PdSi (Pnma), free-standing 1.36 nm diameter [010] nanowire, 34 atoms per repeat, as Pd17Si17, 300 K, current along the wire
functional: r²SCAN
remark: not checked against measurements
ballistic conductance Gb with EF shifted by -0.2 eV: 7.50 G₀
ballistic conductance Gb with EF shifted by -0.1 eV: 7.76 G₀
ballistic conductance Gb with EF shifted by +0.1 eV: 6.79 G₀
ballistic conductance Gb with EF shifted by +0.2 eV: 7.13 G₀

ruthenium monosilicide (Pm-3m, cubic), freestanding [110]-oriented nanowire, 0.96 nm in diameter,, periodic Ru12Si12 cell of 24 atoms, current parallel to the wire, at 300 K
functional: PBEsol + non-self-consistent spin-orbit coupling on rescaled r²SCAN geometries
remark: not checked against measurements
ballistic conductance Gb with EF shifted by -0.2 eV: 7.21 G₀
ballistic conductance Gb with EF shifted by -0.1 eV: 7.08 G₀
ballistic conductance Gb with EF shifted by +0.1 eV: 6.53 G₀
ballistic conductance Gb with EF shifted by +0.2 eV: 5.81 G₀

ScAl (Pm-3m, cubic), freestanding [110]-oriented nanowire, 0.78 nm in diameter,, periodic Al6Sc6 cell of 12 atoms, current parallel to the wire, at 300 K
functional: r²SCAN
remark: not checked against measurements; magnetic here, unlike the bulk, perhaps spuriously
ballistic conductance Gb with EF shifted by -0.2 eV: 1.35 G₀
ballistic conductance Gb with EF shifted by -0.1 eV: 1.02 G₀
ballistic conductance Gb with EF shifted by +0.1 eV: 1.14 G₀
ballistic conductance Gb with EF shifted by +0.2 eV: 1.97 G₀

Ni2Al3 (P-3m1, trigonal), freestanding [10-10]-oriented nanowire, 0.47 nm in diameter,, periodic Al5Ni4 cell of 9 atoms, current parallel to the wire, at 300 K
functional: RPBE on rescaled r²SCAN geometries
remark: not checked against measurements; partly reconstructed from the ideal cut; functionals differ widely on its moments; its moments gain little, and may vanish with more k-points
ballistic conductance Gb with EF shifted by -0.2 eV: 1.99 G₀
ballistic conductance Gb with EF shifted by -0.1 eV: 2.36 G₀
ballistic conductance Gb with EF shifted by +0.1 eV: 2.30 G₀
ballistic conductance Gb with EF shifted by +0.2 eV: 2.34 G₀

OsAl (Pm-3m, cubic), freestanding [100]-oriented nanowire, 0.48 nm in diameter,, periodic Al2Os2 cell of 4 atoms, current parallel to the wire, at 300 K
functional: r²SCAN
remark: not checked against measurements; a lower magnetic state may have been missed
ballistic conductance Gb with EF shifted by -0.2 eV: 5.23 G₀
ballistic conductance Gb with EF shifted by -0.1 eV: 4.19 G₀
ballistic conductance Gb with EF shifted by +0.1 eV: 3.99 G₀
ballistic conductance Gb with EF shifted by +0.2 eV: 3.75 G₀

Ti (P63/mmc), free-standing 1.07 nm diameter [0001] nanowire, 24 atoms per repeat, 300 K, current along the wire
functional: PBEsol on rescaled r²SCAN geometries
remark: not checked against measurements; functionals differ widely on its moments
G_ball: 7.75 G₀
conductance per unit cross-section in the ballistic limit: 0.686 ×10¹⁵ S/m²
ballistic G/A as a fraction of the bulk value: 0.928
σ/σ_bulk (same constant τ): 0.839

Cu3Al (Pmmn, orthorhombic), freestanding [001]-oriented nanowire, 0.74 nm in diameter,, 16-atom periodic unit of composition Al4Cu12, a shorter than b, T = 300 K, axial transport
functional: PBEsol on rescaled r²SCAN geometries
remark: not checked against measurements
ballistic conductance Gb with EF shifted by -0.2 eV: 4.68 G₀
ballistic conductance Gb with EF shifted by -0.1 eV: 4.93 G₀
ballistic conductance Gb with EF shifted by +0.1 eV: 6.16 G₀
ballistic conductance Gb with EF shifted by +0.2 eV: 6.34 G₀

Al3Ir (P6_3/mmc, hexagonal), freestanding [2-1-10]-oriented nanowire, 0.95 nm in diameter,, periodic Al15Ir5 cell of 20 atoms, current parallel to the wire, at 300 K
functional: RPBE on rescaled r²SCAN geometries
remark: not checked against measurements
G_ball: 4.29 G₀
conductance per unit cross-section in the ballistic limit: 0.454 ×10¹⁵ S/m²
ballistic G/A as a fraction of the bulk value: 1.75
σ/σ_bulk (same constant τ): 1.07

ditantalum silicide (I4/mcm, tetragonal), freestanding [001]-oriented nanowire, 0.85 nm in diameter,, periodic Ta12Si6 cell of 18 atoms, current parallel to the wire, at 300 K
functional: r²SCAN
remark: not checked against measurements; magnetic here, unlike the bulk, perhaps spuriously; functionals differ widely on its moments
G_ball: 2.63 G₀
conductance per unit cross-section in the ballistic limit: 0.356 ×10¹⁵ S/m²
ballistic G/A as a fraction of the bulk value: 0.687
σ/σ_bulk (same constant τ): 0.390
majority-spin ballistic conductance fraction G_maj/(G_maj + G_min): 22 %

rhenium (P6_3/mmc, hexagonal), freestanding [0001]-oriented nanowire, 0.74 nm in diameter,, periodic cell of 13 atoms, current parallel to the wire, at 300 K
functional: PBEsol on rescaled r²SCAN geometries
remark: not checked against measurements
G_ball: 4.74 G₀
conductance per unit cross-section in the ballistic limit: 0.864 ×10¹⁵ S/m²
ballistic G/A as a fraction of the bulk value: 0.563
σ/σ_bulk (same constant τ): 0.307
majority-spin ballistic conductance fraction G_maj/(G_maj + G_min): 80 %